Calculated properties

DFT (r2SCAN) predicts that Cs2Cm2O5 (space group Imma, #74) has an energy of formation of -2.4 eV/atom.
r2SCAN+rVV10 predicts that Pb2ZrO5 (space group P21, #4) has a density of 8.54 g/cm³, an energy above competing phases of 56 meV/atom and a cohesive energy of 5.39 eV/atom.
DFT (r2SCAN) predicts that ScAgSn(110) (space group F-43m, #216) has a surface energy of 1.4 J/m2.
r2SCAN+rVV10 gives Zn4PF5 (space group P1, #1) a net moment of 0.0 μB/atom.
r2SCAN+rVV10 gives K2NaAs (space group P63/mmc, #194) a bulk modulus of 19 GPa.
r2SCAN+rVV10 predicts that Sc3Ni5Cu7Cd3 (space group Amm2) has an energy of formation of -0.1 eV/atom.
DFT (r2SCAN) gives FeRhIn6 (space group Pmn21, #31) a shear modulus of 44 GPa and a Young's modulus of 110 GPa.
DFT (r2SCAN) predicts that BaMn4N3 (space group P4/mmm, #123) has a density of 6.22 g/cm³, an energy above competing phases of 227 meV/atom, a cohesive energy of 4.05 eV/atom and a states at Fermi level of 0.26 per eV per atom.
r2SCAN+rVV10 predicts that MgC (space group P4/mmm) has a density of 2.13 g/cm³, an energy above competing phases of 163 meV/atom and a cohesive energy of 4.60 eV/atom.
r2SCAN+rVV10 gives Sr2AgCdSnBi(01-13) (space group P3m1, #156) a surface energy of 0.8 J/m2.
r2SCAN+U gives Mg6Ni4Mn5O20 (space group C2, #5) (remark: the magnetic order is undecided) a largest atomic moment of 2.66 μB, a magnetisation of 0.23 T and a lead of parallel spins over the best other order of -15 meV per magnetic atom.
DFT (r2SCAN) predicts that Sc2ZrNi3Si3 (space group P-6m2, #187) has a calculated band gap of 0.0 eV.
r2SCAN+U predicts that Li2Be2MnAl2O7 (space group P3m1) has a shear modulus of 107 GPa and a Young's modulus of 263 GPa.
r2SCAN+U gives FeGaAlRhO6 (space group P3m1, #156) a calculated least direct gap of 1.11 eV.
DFT (r2SCAN) predicts that Gd2MoO5 (space group P42/m, #84) has a net moment of 0.0 μB/atom.
r2SCAN+rVV10 gives ZnSn2Sb2 (space group C2, #5) a density of 5.70 g/cm³, an energy above competing phases of 5 meV/atom, a cohesive energy of 2.90 eV/atom and a states at Fermi level of 0.01 per eV per atom.
DFT (r2SCAN) predicts that Ba2Ti5O9 (space group P4/mmm, #123) has a density of 5.55 g/cm³, an energy above competing phases of 41 meV/atom, a cohesive energy of 6.46 eV/atom and a states at Fermi level of 0.15 per eV per atom.
DFT (r2SCAN) predicts that m-Ni4B3(11-2) (without spin polarization) has a work function of 5.0 eV.
PBEsol+DMFT at 600 K with a fixed double counting gives Mg2Hf2VN5 (space group C2/m, #12) (double counting: fixed, bands: pbesol, kelvin: 600) a magnetic ions' share of the states at the poorer edge of the gap by DMFT, taken as 0 if there is no gap or a wide band sets it of 0.00 %.
DFT (r2SCAN) gives MnPdZn (space group P4/mmm, #123) an energy of formation of -0.4 eV/atom.
DFT (r2SCAN) gives CaCoCrWSe6 (space group P3m1, #156) a volume of 21 Å³/atom.
r2SCAN+rVV10 gives MgZn2Be2Te5 (space group C2, #5) a volume of 27 Å³/atom.
hybrid DFT (HSE06) gives Zr2SnSe5 (space group Cm, #8) a calculated least direct gap of 1.25 eV and a calculated band gap with spin-orbit coupling of 1.06 eV.
DFT (r2SCAN) gives Rh2IrSn (space group Pmmn) a density of 14.08 g/cm³, an energy above competing phases of 140 meV/atom, a cohesive energy of 5.46 eV/atom and a states at Fermi level of 0.80 per eV per atom.
DFT (r2SCAN) gives β-LiAsSe2(110) a surface energy of 0.2 J/m2.
DFT (r2SCAN) predicts that Pd3Au5 (space group P-6m2, #187) has a net moment of 0.0 μB/atom.
r2SCAN+rVV10 gives C12H8N4S2(201) (space group P21/c, #14) a surface energy of 0.1 J/m2.
DFT (r2SCAN) gives the (010) surface plane of iron monosilicide (FeSi) (space group C2/m, #12) a surface energy of 2.0 J/m2.
G0W0 with spin-orbit coupling gives bismuth zinc titanate (Bi2ZnTiO6) (space group P1, #1) a calculated band gap of 4.2 eV.
DFT (r2SCAN) predicts that CuAlSn2 (space group P21, #4) has a volume of 24 Å³/atom.
r2SCAN+rVV10 predicts that AlCrO4F (space group Pnnm) has a volume of 14 Å³/atom.
DFT (r2SCAN) predicts that RaAg2Au4 (space group P42/mnm, #136) has an energy of formation of -0.3 eV/atom.